- aqueous [Rh(C5H7O2)(H2O)4]²⁺, octahedral, singlet, ligand bound by 2 carbonyl O; ligand, in any protonation state: acetylacetonate: ωB97M-V/SMD//B3LYP-D4 with no outer waters HOMO energy -9.382 eV, LUMO eigenvalue (state may have diffuse character) -0.273 eV, continuum solvation free energy ΔG_solv -860.4 kJ mol⁻¹, molecular dipole moment referenced to the center of mass 10.53 D